{"compound": "Σ9 (110) twist grain boundary in bcc Nb", "method": "DFT (PBEsol)", "remark": "the same calculation in r2SCAN missed its lab check", "grain boundary energy [J/m^2]": 0.610}
{"compound": "asymmetric 48.9° grain boundary (1 -4 0)/(-10 -2 7) (Σ51) in CsCl-type RuAl", "method": "DFT (PBEsol)", "remark": "not checked against measurements", "grain boundary energy [J/m^2]": 1.81}
{"compound": "Ir (fcc) Σ=3 asymmetric tilt boundary, GB planes (77-5)/(-1 -1 11), rotation axis [1-10]", "method": "RPBE", "remark": "the same calculation in r2SCAN missed its lab check", "grain boundary energy [J/m^2]": 1.348}
{"compound": "symmetric Σ13 [-111] tilt boundary on (431) planes in CsCl-type NiAl", "method": "DFT (PBEsol)", "remark": "not checked against measurements", "grain boundary energy [J/m^2]": 1.133}
{"compound": "43° asymmetric boundary in hcp ruthenium where an (-6 4 2 11) plane meets an (3 -2 -1 -1) plane", "method": "RPBE", "remark": "not checked against measurements", "grain boundary energy [J/m^2]": 1.98}
{"compound": "Σ3 (112)[1-10] symmetric tilt grain boundary in rock-salt MgO", "method": "RPA", "remark": "not checked against measurements; a coarse k-mesh", "grain boundary energy [J/m^2]": 2.291}
{"compound": "Σ97 (978)[11-2] symmetric tilt grain boundary in bcc Mo", "method": "DFT (r2SCAN)", "remark": "this method missed its lab check", "grain boundary energy [J/m^2]": 2.137, "areal excess volume [Å]": 0.26}
{"compound": "[1-10] asymmetric tilt boundary Σ9 (11 11 -1)/(-1-11) in fcc-Rh", "method": "DFT (PBEsol)", "remark": "the same calculation in r2SCAN missed its lab check", "grain boundary energy [J/m^2]": 1.459}